At the r²SCAN+rVV10 level, an M-phase (P21/c) Hf0.5Zr0.5O2 (110) film with 8 layers of metal ions and vacuum on both sides (alternating Hf/Zr layers, coverage of 4 H2O per 38 Å² surface cell on each side) (remark: not checked against measurements; some molecules are loosely bound and turn easily; sensitive to the arrangement of H) shows a mean length of the bonds from μ_3-OH to cations on the lower-vacuum-level face of 2.25 Å, a ⟨q_Bader⟩ for OH coordinated by 3 cations on the lower-E_vac surface of -0.70 e, a mean Bader charge of H2O bound to no cations (at the face with the lower vacuum level) of 0.00 e, a mean bond distance of H2O attached to 1 cation on the side with the lower vacuum level of 2.20 Å and an atoms-in-molecules (AIM) charge averaged over H2O species bonded to 1 cation on the face with the lower-lying vacuum level of -0.01 e.
At the r²SCAN+rVV10 level, a free-standing (110) film of 8 cation layers cut from polar orthorhombic (Pca21) HfO2 (polar axis c, with 3 H2O taken up on each face per 36 Å² cell) (remark: not checked against measurements) shows a mean d(M–OH) for surface OH bonded to 3 cations of 2.26 Å, an average Bader charge on surface OH groups coordinated to 3 metal atoms of -0.68 e, an average M–H2O bond length for surface H2O coordinated to 1 cation of 2.22 Å and a net Bader charge averaged over surface H2O units each bonded to 1 metal ion of -0.01 e.